HSE06@PBE gives Y2AsPO8 (I-4m2) a calculated lowest direct band-gap energy E_dir of 6.310 eV.